First-principles data

Q: What does r2SCAN meta-GGA give for TaWMo₂ (space group No. 225)?
A: The E_f is -0.1 eV per atom.

Q: What does SevenNet-0 (machine-learned potential) give for HfTi₂C₃ (space group No. 164)?
A: The E_f is -0.9 eV per atom.

Task: estimate the PBE+D2 result for Mg₃Sb₂ (space group No. 164) (remark: doubtful: it includes the strain energy of another functional's geometry).
Answer: E_f -0.3 eV per atom
When Mg3Sb2 (P-3m1) is measured, the formation enthalpy is -68 kcal/mol.

Q: What does DFT (PBE) give for YRu₂Si₂ (space group No. 139)?
A: The E_f is -0.9 eV per atom.

Q: What does DFT (PBEsol) give for In₂NP (space group No. 156)?
A: The E_f is 0.1 eV per atom.

Q: What does PET-OMAD-S (machine-learned potential) give for YGaN2 (space group P-4m2)?
A: The E_f is -0.9 eV per atom.

Q: What does r2SCAN meta-GGA give for rocksalt TiC?
A: The E_f is -1.0 eV per atom.
When it is measured, the formation enthalpy is -183.5 kJ/mol (298 K).

Q: What does PBEsol+SOC give for BaAlGeH (space group P3m1) (remark: doubtful: it includes the strain energy of another functional's geometry)?
A: The E_f is -0.6 eV per atom.

Q: What does DFT-LDA give for MgSnO2 (space group R3m)?
A: The E_f is -2.0 eV per atom.

Q: What does DFT (PBE) give for NbWMo₂ (space group No. 225)?
A: The E_f is -0.1 eV per atom.

Q: What does PET-OMat-S (machine-learned potential) give for Cd2SnSSe2 (space group I4mm)?
A: The E_f is -0.5 eV per atom.

Q: What does DFT-LDA give for K₅Na₃S₄ (space group No. 215)?
A: The E_f is -1.1 eV per atom.